Computed values

SnF4(s) (space group I4/mmm), etch reaction SnF4(s) + 4 CH3OH(g) → Sn(OCH3)4(g) + 4 HF(g)
functional: HSE06-D3(BJ)//r2SCAN+rVV10
remark: only r2SCAN+rVV10 has a lab check's verdict
overall reaction energy per removed atom: 2.87 eV

the Σ43 (335)[1-10] symmetric tilt grain boundary in fcc Cu, pulled along its normal at 0 K with the lateral lattice held, 44-site bicrystal 2.5 Å across at its narrowest with boundaries 12 Å apart, 450 eV cutoff, strain counted from the clean bicrystal's length, tension positive
functional: r2SCAN
remark: the cell's two boundaries interact
axial stress at an applied strain of 16.5%: 18.1 GPa

vacancy on the Ga site near the interface of SiO2 on both polar surfaces of GaN, 3.3 Å into GaN from interface 1, Ga-face GaN (0001) / SiO2, 4-fold N coordination
functional: r2SCAN
remark: one site in one model; a broken-symmetry spin state; the same calculation in HSE06 missed its lab check
disproportionation energy U_eff for 2 D^q → D^(q+1) + D^(q−1), q = 0: 0.62 eV

Ti-doped α-Ga2O3 (R-3c) with 3.12% of the Ga sites substituted (1.3×10²¹ cm⁻³), neutral-dopant supercell, cell held at the pristine r2SCAN lattice, point symmetry 1 at the site, spin-orbit coupling omitted
functional: TASK on r2SCAN geometries
remark: not checked against measurements; another form is close in energy, and other methods may prefer it
mean energy of the third-lowest minority-spin Ti d level in the conduction band (above the valence band edge): 7.97 eV
bottom of the third-lowest minority-spin Ti d level in the conduction band (above the valence band edge): 7.73 eV
top of the third-lowest minority-spin Ti d level in the conduction band (above the valence band edge): 8.17 eV
filling of the third-lowest minority-spin Ti d level in the conduction band: 0.0 %
share on Ti of the third-lowest minority-spin Ti d level in the conduction band: 41 %

α-cristobalite SiO2(101) with 4.9 single silanols per nm², reaction Zr-O-H* + TiCl4 → Zr-O-TiCl3* + HCl (next cycle's ligand exchange; following O-H* + ZrCl4 → O-ZrCl3* + HCl and then O-ZrCl3* + H2O → O-ZrCl2(OH)* + HCl and then O-ZrCl2(OH)* + H2O → O-ZrCl(OH)2* + HCl and then O-ZrCl(OH)2* + H2O → O-Zr(OH)3* + HCl; the grafted Zr is bonded to one O and one OH of the surface), 1.63 nm² cell
functional: r2SCAN+rVV10
ZPE correction to the pre-reaction adsorption energy: 0.01 eV

monoclinic hafnium(IV) oxide, Zr-O pair (Zr_{Hf}–O_{i}), charge -1, spin 1/2, about C1 symmetry, nucleus: Hf with 8 O at 2.06 to 2.31 Å, 2.1 Å from the atom with the most spin
functional: HSE06
remark: this charge is never the stable one
N↑ − N↓ in the atom's Voronoi cell: -0.015 electrons
s-orbital spin population in the atom's PAW sphere: -0.001 electrons
integrated p spin density inside the atomic PAW sphere: -0.001 electrons
integrated d spin density inside the atomic PAW sphere: -0.016 electrons

amorphous In-Ga-Zn oxide (In:Ga:Zn = 2:3:1), O atom (neighbours Ga at 1.92 Å (which has 5 O), Ga at 1.94 Å (5 O), Zn at 2.03 Å (4 O), In at 2.43 Å (6 O)), defect-free, quenched sample 1, 1 eV broadening, energy scale calibrated to ZnO's measured peak
functional: r2SCAN with half a core hole
remark: such values missed their lab check; a learned potential made the glass
X-ray absorption onset E_onset at the O K edge (0.25 Mb criterion): 532.30 eV
O K-edge XAS centroid (528–548 eV): 539.03 eV
energy of the 1st of 4 peaks in the oxygen K-edge X-ray absorption spectrum: 535.5 eV
absorption peak position E_peak at the O K edge (peak 2 of 4): 538.4 eV
O K-edge XAS peak energy E_peak (3rd of 4): 541.2 eV
location of the 4th of 4 maxima in the O K-edge absorption cross-section: 544.5 eV

the aqueous cleavage of the Ge-Ge bond of GeH2(OH)-GeH3 (a cluster model of germanium) by acid hydrolysis with H3O⁺, 3 further explicit waters, etchant at 1 mol/L, direct path with no adduct
functional: LC-ωPBE-D3(BJ)/SMD//B3LYP-D4
remark: this method missed its lab check; the change with temperature is unreliable; probably too high, as the hydronium must stay beside the bond; ωB97M-V's barriers for Ge and SiGe are far above those from measured etch rates
common logarithm of the transition-state theory (TST) rate per bond per second in 1 molar etchant at 80 °C: -17.5
common logarithm of the transition-state theory (TST) rate per bond per second in 1 molar etchant at 160 °C: -13.6

rutile tin(IV) oxide, Zn-Zn pair (Zn_{Sn}–Zn_{Sn}), charge -3, spin 1/2, about Cs symmetry, nucleus: Sn with 6 O at 2.05 to 2.07 Å, 4.81 Å from the atom with the most spin, mean of 2 alike
functional: DD-PBE0 on HSE06 geometries
remark: the isotropic part lacks core polarization
¹¹⁹Sn isotropic hyperfine parameter: 7.95 MHz
A_dip(¹¹⁹Sn) (A∥ = A_iso + 2A_dip): -0.78 MHz

NH3 adsorbed on Ru(0001) precovered with 1,5-cyclooctadiene at 1.3 molecules per nm², 1.59 nm² cell, cod: 1,5-cyclooctadiene
functional: RPBE//rev-vdW-DF2
remark: the same calculation in rev-vdW-DF2 missed its lab check on clean surfaces; the clean surface's cell may differ in width
weakening of adsorption relative to the clean surface (positive if weaker): 0.24 eV

monoclinic ZrO2 (space group P21/c), Sc on Zr's site next to a vacancy of O, charge +2, spin 1/2, on the O site with 3 Zr at a mean 2.09 Å, about C1 symmetry
functional: PBEsol on HSE06 geometries
net spin magnetization summed over all O sites: 1.03 electrons
net spin magnetization summed over all Sc sites: -0.01 electrons
net spin magnetization summed over all Zr sites: -0.02 electrons

first intermediate in the aqueous cleavage of the Si-Si bond of Si(OH)F-Si on an edge of a ten-atom cage cut from silicon and capped with H, as on a (100) face (a cluster model of silicon) by HF with H3O⁺, 3 further explicit waters, etchant at 1 mol/L, its parts already together, associative path; at this point: adduct
functional: B3LYP-D4/C-PCM
Si–Si distance to the leaving group: 2.348 Å

Ti(N(CH3)2)4-then-SiH3N(CH3)2 thermal ALD process for TiSi on Si-terminated TiSi(210) (axes b < c < a), doses: 10 Pa for 2 s then 100 Pa for 10 s, with 5 s purges
functional: a mean-field microkinetic model on r2SCAN+rVV10//rev-vdW-DF2 (worse than guessing on published processes)
remark: this model missed its lab check; growth from the precursor alone may be false; the model has no sink for the precursor's carbon, so any that stays limits growth; saturation is unsure, as dense layers rebuild the surface; no growth of TiSi, with solid C favoured; that may be false, as this functional puts deposition too far uphill
net Si gain per ALD cycle at a substrate temperature of 200 °C: 0.084 atoms/nm²
net Ti gain per ALD cycle at a substrate temperature of 200 °C: 0.042 atoms/nm²

interstitial O near the interface of orthorhombic Hf0.5Zr0.5O2(100) on amorphous SiO2, 0.4 Å into the orthorhombic Hf0.5Zr0.5O2 from interface 2, bonded to 1 Hf + 1 Si + 1 Zr at charge +2, bonded to 1 Hf + 1 Si + 1 Zr at charge -2
functional: TASK
remark: one site in one model; its rebonding leaves an atom further out short of a bond; the defect moves or rebonds away from this site; its depth differs with its charge; the same calculation in HSE06 missed its lab check
disproportionation energy U_eff for 2 D^q → D^(q+1) + D^(q−1), q = +1: 0.69 eV

alpha-Al2O3 (space group R-3c), In on Al's site, net spin 1 μB at charge +1 and 0 μB at charge 0
functional: r2SCAN
remark: one charge would lose its carrier to a band; depends on the cell's size; such values missed their lab check
accepting-mode phonon energy ħΩ for charge state +1, along the +1/0 configuration coordinate: 47 meV
Franck–Condon relaxation energy in charge state 0 after a vertical transition from charge state +1: 0.47 eV
Huang-Rhys parameter for charge state 0, from the relaxed geometry of charge state +1: 4.8
accepting-mode phonon energy ħΩ for charge state 0, along the +1/0 configuration coordinate: 63 meV
luminescence band width at 0 K for capture of an electron by the defect with charge +1: 0.52 eV

iodine loss from adsorbed SiCl3I (SiCl3I* → SiCl3* + I*) on the Si/Ti-terminated C54-TiSi2(131) slab with bulk axes a < b < c
functional: RPBE//rev-vdW-DF2
remark: an adsorbate has partly split; it probably has a faster way to split
forward activation barrier from the adsorbed reactant: 0.07 eV